| Crystal | Space group | Method | Result |
|---|---|---|---|
| tetragonal Bi2CuNaO2S2 | P-4m2 | rev-vdW-DF2 | E_form -0.9 eV/atom |
| Ti5WZn2 | I4/mmm | MS-B86bl | atomic volume 16 Å³/atom |